Calculated properties

Calculations on Th2MgH6 (I4/mmm) with r2SCAN+rVV10 yield a density of 7.63 g/cm³, an energy above competing phases of 61 meV/atom, a cohesive energy of 3.64 eV/atom and a states at Fermi level of 0.24 per eV per atom.